Simulation summary

Compound, Space group, Case, Theory, CBM depth below vacuum [eV]
ZnBaP, "C2/m, #12", "(010) surface plane, 12.5 Å thick", r2SCAN meta-GGA, 2.50